With optB88-vdW//rev-vdW-DF2, we obtain for N2H4(a) → NH2NH(a) + H(a) on the Mo(110) facet (remark: not checked against measurements) a ΔE_rxn (species adsorbed separately) of -1.24 eV.
Calculations on the reaction Al(Me-amd)(CH3)2* → Al(Me-amd)(CH3)* + CH3* on Al-terminated RuAl(100) (Me-amd: N,N'-dimethylacetamidinate) with rev-vdW-DF2 (remark: this method puts whole depositions too far uphill) yield a ΔE_rxn (species adsorbed separately) of 0.14 eV.
With r²SCAN+rVV10//rev-vdW-DF2, we obtain for the reaction Ru(Me-amd)2(CO)2* → Ru(CH3NC(CH2)NCH3)(Me-amd)(CO)2* + H* on Ru(10-11) (Me-amd: N,N'-dimethylacetamidinate) (remark: this method puts whole depositions too far uphill) a ΔE_rxn (species adsorbed separately) of -0.73 eV.
Calculations on the reaction TiCpCl3* + H* → TiCpCl2* + HCl* on Al-terminated Al3Ti(110) with rev-vdW-DF2 (remark: this method puts whole depositions too far uphill) yield a ΔE_rxn (species adsorbed separately) of 0.46 eV.